PBEsol+U predicts that LiTiSi2O6 pyroxene has a total magnetic moment per atom of 0.10 μB/atom. r2SCAN gives hafnium on the yttrium site (Hf_Y) (next to 12 Si) in Y2PtSi3 (space group No. 191) (1 in 8) a lattice parameter along the a axis of 8.072 angstrom, a lattice constant c of 4.056 angstrom, an average nearest-neighbor distance at the 12-coordinate dopant site of 3.049 angstrom and a relative change in volume per atom of -2.114 %. PBEsol gives the (100) surface of SnTe3 (space group No. 129) (11.0 Å film) a work function φ of 4.34 eV. r²SCAN-L gives the (001) surface of NbRhPt3 (space group Cmcm) (7.7 Å film) a mean density of states in a window of roughly ±0.2 eV centred on E_F of 0.828 states/eV per atom. PET-MAD-S 1.6 (machine-learned potential) predicts that the (010) surface of Si3C2Ge (space group No. 8) (9.3 Å film) has a surface formation energy of 1.43 J/m^2. r²SCAN+D3(BJ) predicts that a neutral tantalum-site vacancy (V_Ta) (site 2 of 2) in Hf3Ta2S3Se7 (space group No. 156) (45-atom cell) has a mean density of states in a window of roughly ±0.4 eV centred on E_F of 0.229 states/eV per atom. PBEsol predicts that germanium on the titanium site (Ge_Ti) in α-PbO2-type TiO2 (1 in 8) has a ΔE_sub of 4.34 eV. LDA gives the (110) surface of MnAuAg (space group I4mm) (4.7 Å film) a mean density of states in a window of roughly ±0.2 eV centred on E_F of 0.544 states/eV per atom, a spin polarisation near the Fermi level of -42.03 % and a maximum spin magnetic moment on a single atom of 4.135 μ_B. vdW-DF3-opt2 gives magnesium on the silver site (Mg_Ag) in AgGeTaO5 (space group No. 15) (1 in 4) a theoretical largest energy gap near the Fermi level of 2.257 eV and a theoretical highest occupied to lowest unoccupied eigenvalue gap of 0.000 eV. HSE06 predicts that a thin film exposing the (100) face of Ti2C (about 10 Å thick) has a theoretical energy band gap of 0.00 eV. PBEsol+DMFT predicts that cobalt on the indium site (Co_In) in InSiTe3 (space group No. 162) (1 in 6) has a maximum long-time d-shell magnetic moment in the paramagnetic phase of 0.043 μ_B and a largest instantaneous d-electron local moment of 1.312 μ_B. PBEsol predicts that a neutral sulfur-site vacancy (V_S) (next to 1 In and 2 Sc) in a sheet of ScInS3 (20-atom cell) (remark: doubtful) has an electron affinity of 4.68 eV. r2SCAN predicts that a neutral Mg vacancy (site 1 of 2) in Mg2Zn6S7Se (space group Cm) (32-atom cell) has an average nearest-neighbor outward relaxation at the defect site of -0.005 angstrom and a greatest distance moved by any host atom of 0.165 angstrom. vdW-DF-cx gives the (110) surface of FePd2Au (space group P4/mmm) (7.8 Å film) (remark: doubtful: it includes the strain energy of another functional's geometry) a surface formation energy of 1.92 J/m^2. HSE06 predicts that Co2Si3 (space group No. 164) has a theoretical energy band gap of 0.00 eV. PBEsol predicts that a neutral molybdenum antisite on the copper site (Mo_Cu) in MoCuAl2 (space group No. 65) (32-atom cell, from the pure elements) has an energy of formation of 0.99 eV. r2SCAN gives SnGeSc4Te8 (space group No. 21) an average distance between Sn and its 6 nearest neighbours of 3.070 angstrom. TPSS gives a neutral selenium-site vacancy (v_Se) (next to 1 Mo and 2 V) in Mo3VS6Se2 (space group No. 6) (24-atom cell) (remark: doubtful: the average over energy may be far from the value at the Fermi level itself, and can even change the other way) a mean density of states in a window of roughly ±0.4 eV centred on E_F of 0.226 states/eV per atom. optB86b-vdW predicts that a neutral oxygen-site vacancy (V_O) (next to 1 Al, 1 Ga and 2 Mg) in Mg2Ga3AlO8 (space group No. 12) (28-atom cell, from the pure elements) (remark: doubtful: it includes the strain energy of another functional's geometry) has an energy of formation of 5.35 eV. HSE06 predicts that indium on the yttrium site (In_Y) in BaYSe2F (space group No. 123) (1 in 8) has a ΔE_sub of 4.89 eV. SOGGA gives thallium on the cadmium site (Tl_Cd) (site 1 of 4) in Cd4Zn3Te7 (space group No. 160) (1 in 12) (remark: doubtful) a net magnetic moment of the simulation cell (spin only) of 0.334 μ_B and a maximum spin magnetic moment on a single atom of 0.054 μ_B. HSE06 gives indium on the silicon site (In_Si) in Hf4SiN2 (space group No. 63) (1 in 4) a ΔE_sub of 2.07 eV. r2SCAN predicts that Ti3TaMn2 (space group No. 123) has a volume per atom of 14.6 Å³ per atom. HSE06 gives the (010) surface of Pd4CuSn (space group No. 12) (17.2 Å film) a mean density of states in a window of roughly ±0.2 eV centred on E_F of 0.323 states/eV per atom. HSE03 gives nitrogen on the oxygen site (N_O) (site 4 of 8) in NbWV2O8 (space group No. 8) (1 in 24) a net magnetic moment of the simulation cell (spin only) of 14 μ_B and a maximum spin magnetic moment on a single atom of 1.911 μ_B. SevenNet-0 (machine-learned potential) predicts that TaTiCo5Ru (space group No. 25) has a volume per atom of 12.4 Å³ per atom. r2SCAN predicts that a neutral oxygen self-interstitial (O_i) in Zn4HfSnO8 (space group No. 10) (28-atom cell) has a greatest distance moved by any host atom of 0.299 angstrom. HSE06 predicts that CoPSe (space group No. 29) (remark: doubtful) has a hole effective mass (harmonic mean over directions) of 0.318 m₀. HSE06 gives a (110) film of MnPd4Cu4 (about 11 Å thick (on the ordered crystal's own axes), with Zn for the outermost Cu) a total magnetic moment per atom of 0.53 μB/atom. PBEsol+DMFT predicts that MgTiZn2 (space group Fm-3m) has a maximum long-time d-shell magnetic moment in the paramagnetic phase of 0.368 μ_B, a largest instantaneous d-electron local moment of 1.857 μ_B and a quasiparticle mass enhancement factor m*/m_b of 1.293. r²SCAN+rVV10 predicts that the (100) surface of MgScZr (space group No. 129) (8.0 Å film) has a work function φ of 3.33 eV. HSE06 gives germanium on the carbon site (Ge_C) in Zr4CN3 (space group No. 123) (1 in 4) a mean density of states in a window of roughly ±0.4 eV centred on E_F of 0.258 states/eV per atom.